LDA predicts that the (001) face of Ca4IrZn (C2/c, #15) (8.2-Å-thick slab) has a D(E) averaged from about 0.2 eV below to about 0.2 eV above EF of 0.763 states/eV per atom.